Simulation summary

Within transition-state theory on optB88-vdW//r2SCAN+rVV10, the reaction Hacac → C5H7O2* + H* (by C-H scission, with further changes of bonds; Hacac = acetylacetone (enol)) on bare C54-TiSi2(001) (1.57 nm² cell, gas at 10 Pa) (remark: r2SCAN+rVV10 missed its lab check on sticking probabilities; the slab has a lower form; with estimated vibrations) is found to have a log10 of the forward rate constant from the adsorbed state (s⁻¹) at 250 °C of -0.8.
Within optB88-vdW//r2SCAN+rVV10, an inhibitor layer of acetylacetone (enol) (bound by Hacac + OH* → C5H7O2* + H2O) on amorphous Al2O3 surface with an OH density of 7.2 nm⁻² (1.11 nm² supercell) (remark: r2SCAN+rVV10 missed its lab check on layers' densities and losses; one patch of a glass that a learned potential made; the slab has a lower form) is found to have an areal density at saturation (limit: no sites left, or further molecules bound more than 0.8 eV less strongly than the first) of 3.6 molecules per nm².